Simulation summary

Compound & Symmetry & Case & Theory & Result \\
\hline
In3Au2AlSb6 & C222 & on the lattice of In3Ga2AlSb6 & r2SCAN & density of states within about 0.4 eV of the Fermi level 0.464 states/eV per atom \\
MoPt2Si3 & Pmc21 & - & PBE & density of states within about 0.4 eV of the Fermi level 0.210 states/eV per atom \\
Co4Ag3Al7 & P3m1 & - & PBEsol & density of states within about 0.4 eV of the Fermi level 0.655 states/eV per atom; spin polarisation near the Fermi level -33.79 %; largest spin moment on one atom 1.154 μB \\
ZrW5N6 & P-31m & +0.5% uniaxial strain along [1-100] & r2SCAN & density of states within about 0.4 eV of the Fermi level 0.421 states/eV per atom \\